Calculated properties

According to r2SCAN+rVV10, a zb-AlN supercell with Be substituted at 18.8% of the cation positions and 6.25% of the N positions emptied to compensate (stress-free, one quasi-random Al39Be9N45 cell) has an effective CN of Al of 3.8, an average bond length of Al of 1.874 Å, an effective CN of Be of 3.3, an average bond length of Be of 1.732 Å, an effective CN of N of 3.9 and an average bond length of N of 1.845 Å. According to r2SCAN+rVV10, Li+Si co-substituted rocksalt AlN (cation-site fractions: 2.08% Li, 4.17% Si) (stress-free, one quasi-random Al45Si2LiN48 cell) has an effective CN of Al of 5.9, an average bond length of Al of 2.014 Å, an effective CN of Li of 6.0, an average bond length of Li of 2.105 Å, an effective CN of Si of 6.0 and an average bond length of Si of 1.931 Å. According to r2SCAN+rVV10, Sr+Hf co-substituted rocksalt AlN (cation-site fractions: 8.33% Sr, 8.33% Hf) (stress-free, one quasi-random Al40Sr4Hf4N48 cell) has an effective CN of Al of 5.3, an average bond length of Al of 2.033 Å, an effective CN of Hf of 5.7, an average bond length of Hf of 2.156 Å, an effective CN of Sr of 5.9 and an average bond length of Sr of 2.368 Å. At the r2SCAN+rVV10 level, (Al, Mo) co-doped monoclinic HfO$_{2}$ (P21/c) with 6.25% Al and 3.12% Mo on the cation sites (stress-free, one quasi-random Hf29Al2MoO64 cell) shows an effective CN of Al of 5.2, an average bond length of Al of 1.937 Å, an effective CN of Hf of 6.6, an average bond length of Hf of 2.118 Å, an effective CN of Mo of 5.7 and an average bond length of Mo of 1.935 Å. According to r2SCAN+rVV10, h-BN-like Al$_{0.67}$Sc$_{0.33}$N with 16.7% Y substitution on the cation sublattice, layers constrained to be planar (clamped to the wurtzite phase's (0001) plane at -2% biaxial strain, one quasi-random Al24Sc16Y8N48 cell) has an effective CN of Al of 3.4, an average bond length of Al of 1.866 Å, an effective CN of Sc of 4.3, an average bond length of Sc of 2.079 Å, an effective CN of Y of 4.5 and an average bond length of Y of 2.215 Å. According to r2SCAN+rVV10, rock salt AlN with P on 8.33% of the anion sites (stress-free, Al48P4N44 cell) has an effective CN of Al of 5.4, an average bond length of Al of 2.034 Å, an effective CN of N of 5.6, an average bond length of N of 2.025 Å, an effective CN of P of 6.0 and an average bond length of P of 2.297 Å. According to r2SCAN+rVV10, (Ca, Ti)-codoped w-Al$_{0.67}$Sc$_{0.33}$N with Ca on 8.33% and Ti on 8.33% of cation sites (stress-free, one quasi-random Al24Sc16Ti4Ca4N48 cell) has an effective CN of Al of 3.9, an average bond length of Al of 1.910 Å, an effective CN of Sc of 4.0, an average bond length of Sc of 2.089 Å, an effective CN of Ti of 3.9 and an average bond length of Ti of 1.941 Å. According to r2SCAN+rVV10, Mg+Si co-substituted Al$_{0.67}$Sc$_{0.33}$N in the zinc blende structure (cation site fractions: Mg 8.33%, Si 8.33%) (stress-free, one quasi-random Al24Sc16Si4Mg4N48 cell) has an effective CN of Al of 4.0, an average bond length of Al of 1.909 Å, an effective CN of Sc of 3.9, an average bond length of Sc of 2.069 Å, an effective CN of Mg of 4.0 and an average bond length of Mg of 2.071 Å. At the r2SCAN+rVV10 level, Al$_{0.67}$Sc$_{0.33}$N in the layered hexagonal phase constrained to stay flat, with P replacing 2.08% of the anions (stress-free, one quasi-random Al32Sc16PN47 cell) shows an effective CN of Al of 4.4, an average bond length of Al of 1.971 Å, an effective CN of Sc of 4.8, an average bond length of Sc of 2.116 Å, an effective CN of N of 4.4 and an average bond length of N of 2.010 Å. At the r2SCAN+rVV10 level, layered hexagonal AlN co-doped with 8.33 cat% Be and 8.33 cat% Ti, held flat (stress-free, one quasi-random Al40Be4Ti4N48 cell) shows an effective CN of Al of 4.6, an average bond length of Al of 1.938 Å, an effective CN of Be of 3.7, an average bond length of Be of 1.852 Å, an effective CN of Ti of 4.6 and an average bond length of Ti of 1.956 Å. At the r2SCAN+rVV10 level, (Ga, Gd)-codoped w-AlN with Ga on 4.17% and Gd on 4.17% of cation sites (stress-free, one quasi-random Al44Ga2Gd2N48 cell) shows an effective CN of Al of 4.0, an average bond length of Al of 1.895 Å, an effective CN of Ga of 4.0, an average bond length of Ga of 1.950 Å, an effective CN of Gd of 4.0 and an average bond length of Gd of 2.203 Å.